Formula	Case	Theory	Remark	min. d(C–O), adsorbate C to surface O [Å]	Maximum adsorption-induced C–C bond length change [Å]
3-hexyne adsorbed on bare RuO2(110)	coverage 0.85 per nm², intact	r²SCAN+rVV10	the slab's magnetism is unchecked; the slab's magnetism is probably much exaggerated	1.36	0.178